{"compound": "Sc5In2N7", "space_group": "C2/m", "system": "+1.6% biaxial strain in the (010) plane", "method": "B3LYP", "calculated band gap [eV]": 2.37}
{"compound": "ordered Hf0.75Zr0.25O2", "space_group": "#115", "system": "-0.75% biaxial strain in the (100) plane", "method": "PBE0@PBE", "calculated band gap [eV]": 7.06}